DFT results

With r2SCAN+rVV10, we obtain for Mo4S5Se3 [#6] a lowest optical phonon frequency at Γ (imaginary shown as negative) of 27.19 cm-1.
Calculations on Sc2AuIn [#123] with DFT (LDA) yield a density of states within about 0.2 eV of the Fermi energy of 0.778 states/eV per atom, a G_VRH of 39.40 GPa, an isotropic Young's modulus in the Voigt–Reuss–Hill (VRH) scheme of 104.7 GPa, an elastic stiffness coefficient c11 of 142.9 GPa, an elastic stiffness coefficient c12 of 74.54 GPa and an elastic stiffness coefficient c13 of 92.30 GPa.
With hybrid DFT (HSE06), we obtain for NaAcTe2 [#194] a calculated smallest direct gap of 2.564 eV.
With PET-OMAD-S (machine-learned potential), we obtain for MgZnO2 [#65] a Tr(κ_L)/3 at 300 K of 24.70 W/(m·K) and a directionally averaged lattice thermal conductivity at 300 K without isotope scattering of 26.14 W/(m·K).
Calculations on CaYPS [R3m] with LMBJ yield an electron effective mass m* of 0.38 m0.
With r2SCAN+rVV10, we obtain for MoNi3Zn2 [#123] a formation energy of -0.17 eV/atom.
As measured, unstrained ZnGeP2 (I-42d) has a band gap of 2.2 eV. With DFT (r2SCAN), we obtain for ZnGeP2 [#122] (on the lattice of ZnGeAs2) a calculated VBM–CBM gap of 0.98 eV.
Calculations on Zr2Nb2AlGa [#63] with PET-MAD-S 1.6 (machine-learned potential) yield a maximum zone-centre vibrational frequency of the computational cell of 320.3 cm-1.